{"compound": "CuAuS", "space_group": "#63", "method": "DFT-r2SCAN", "highest principal lattice thermal conductivity (LTC) at 300 K from an r2SCAN phonon BTE calculation [W/m-K]": 4.25}
{"compound": "TlCuTiS3", "space_group": "#11", "method": "r2SCAN+rVV10", "highest principal lattice thermal conductivity (LTC) at 300 K from an r2SCAN phonon BTE calculation [W/m-K]": 2.36}
{"compound": "CsSmCdSe3", "space_group": "#63", "method": "r2SCAN+rVV10", "highest principal lattice thermal conductivity (LTC) at 300 K from an r2SCAN phonon BTE calculation [W/m-K]": 1.88}
{"compound": "MnPt2Se6", "space_group": "#162", "system": "temperature: 300", "method": "r2SCAN+rVV10", "remark": "without scattering by electrons or spins", "highest principal lattice thermal conductivity (LTC) at 300 K from an r2SCAN phonon BTE calculation [W/m-K]": 19.65, "κ_L (avg., isotopically pure, 300 K, r2SCAN-BTE) [W/m-K]": 14.16, "lattice thermal conductivity along the a axis at 300 K from the Boltzmann transport equation with r2SCAN [W/m-K]": 19.65, "lattice contribution to the thermal conductivity along b at 300 K (Boltzmann transport, r2SCAN meta-GGA) [W/m-K]": 19.65, "lattice thermal conductivity κ_L in the c direction at 300 K from the phonon BTE with the r2SCAN functional [W/m-K]": 2.17}
{"compound": "K2Pd3Se4", "space_group": "#70", "method": "r2SCAN+rVV10", "highest principal lattice thermal conductivity (LTC) at 300 K from an r2SCAN phonon BTE calculation [W/m-K]": 1.50}
{"compound": "PbSnTeO6", "space_group": "#163", "method": "DFT-r2SCAN", "highest principal lattice thermal conductivity (LTC) at 300 K from an r2SCAN phonon BTE calculation [W/m-K]": 4.76}
{"compound": "Sr3B2S6", "space_group": "#15", "method": "DFT-r2SCAN", "highest principal lattice thermal conductivity (LTC) at 300 K from an r2SCAN phonon BTE calculation [W/m-K]": 1.99}
{"compound": "RbZn4P3", "space_group": "P4/mmm", "method": "r2SCAN+rVV10", "highest principal lattice thermal conductivity (LTC) at 300 K from an r2SCAN phonon BTE calculation [W/m-K]": 3.09}
{"compound": "GeAsSe", "space_group": "Pnna", "method": "r2SCAN+rVV10", "highest principal lattice thermal conductivity (LTC) at 300 K from an r2SCAN phonon BTE calculation [W/m-K]": 5.25}
{"compound": "ordered Ba0.2Sr0.8O", "space_group": "#12", "method": "DFT-r2SCAN", "highest principal lattice thermal conductivity (LTC) at 300 K from an r2SCAN phonon BTE calculation [W/m-K]": 5.01}
{"compound": "15R-ZnS", "space_group": "R3m", "method": "r2SCAN+rVV10", "highest principal lattice thermal conductivity (LTC) at 300 K from an r2SCAN phonon BTE calculation [W/m-K]": 34.82}
{"compound": "CdGaSbTe", "space_group": "R3m", "system": "temperature: 300, grain: 50", "method": "r2SCAN+rVV10", "highest principal lattice thermal conductivity (LTC) at 300 K from an r2SCAN phonon BTE calculation [W/m-K]": 7.45, "κ_L (avg., isotopically pure, 300 K, r2SCAN-BTE) [W/m-K]": 7.10, "relative weight of four-phonon processes in the scattering of heat-conducting phonons at 300 K (r2SCAN Boltzmann transport) [%]": 21.8, "κ-weighted median phonon MFP (r2SCAN, BTE, 300 K) [nm]": 52.3, "lattice thermal conductivity along the a axis at 300 K from the Boltzmann transport equation with r2SCAN [W/m-K]": 7.45, "lattice contribution to the thermal conductivity along b at 300 K (Boltzmann transport, r2SCAN meta-GGA) [W/m-K]": 7.45}